Computed values

NbS2 [P-3m1], +2% biaxial strain in the (0001) plane by GFN1-xTB (tight binding) -> lowest zone-center optical phonon frequency (negative if imaginary) 121.6 cm⁻¹